DFT results

When the (111) facet of diamond (carbon) (H-terminated 10.3 Å slab) is calculated with DFT (PBEsol), the surface energy γ relative to the bulk crystal and gas-phase H₂ is -0.923 J m⁻². When zinc-blende Si₀.₅Ge₀.₅(110) (F4̄3m) (H-terminated 7.9 Å slab) is calculated with DFT-LDA (remark: doubtful: it includes the strain energy of another functional's geometry), the surface energy γ relative to the bulk crystal and gas-phase H₂ is 0.197 J m⁻². We ran DFT (PBEsol) on the (110) facet of elemental silicon (Si) (H-terminated 9.6 Å slab) and found that its surface energy γ relative to the bulk crystal and gas-phase H₂ is 0.183 J m⁻². We ran SevenNet-0 (machine-learned potential) on ordered Sn₀.₅Ge₀.₅(010) (Imm2) (H-terminated 6.6 Å slab) and found that its surface energy γ relative to the bulk crystal and gas-phase H₂ is 0.179 J m⁻². We ran PBE+D3(BJ) on 3C-carborundum(110) (F4̄3m) (H-terminated 7.7 Å slab) (remark: doubtful: it includes the strain energy of another functional's geometry) and found that its surface energy γ relative to the bulk crystal and gas-phase H₂ is 0.218 J m⁻². When ordered Sn₀.₂₅Si₀.₂₅Ge₀.₅(112̄0) (R3m) (H-terminated 4.1 Å slab) is calculated with WC, the surface energy γ relative to the bulk crystal and gas-phase H₂ is 0.171 J m⁻². We ran MACE-MPA-0 (machine-learned potential) on the (111) facet of germanium (Ge) (H-terminated 13.1 Å slab) and found that its surface energy γ relative to the bulk crystal and gas-phase H₂ is 0.289 J m⁻². We ran DFT (PBE) on the (100) surface of SnSi3 (Pmma) (4.0 Å film, hydrogen-capped) and found that its surface energy γ relative to the bulk crystal and gas-phase H₂ is 0.152 J m⁻². We ran revPBE on the (11-20) surface of SnSi2Ge3 (P3m1) (8.1 Å film, hydrogen-capped) (remark: doubtful: it includes the strain energy of another functional's geometry) and found that its surface energy γ relative to the bulk crystal and gas-phase H₂ is 0.098 J m⁻². When ordered Ge₀.₂₅Si₀.₇₅(100) (C2/m) (H-terminated 12.7 Å slab) is calculated with DFT (PBEsol), the surface energy γ relative to the bulk crystal and gas-phase H₂ is 0.235 J m⁻². We ran RPBE on ordered Sn₀.₅Ge₀.₂₅Si₀.₂₅(112̄0) (R3m) (H-terminated 6.4 Å slab) (remark: doubtful: it includes the strain energy of another functional's geometry) and found that its surface energy γ relative to the bulk crystal and gas-phase H₂ is 0.333 J m⁻². When SnSi₂(010) (Imm2) (H-terminated 12.4 Å slab) is calculated with DFT (PBE), the surface energy γ relative to the bulk crystal and gas-phase H₂ is 0.293 J m⁻².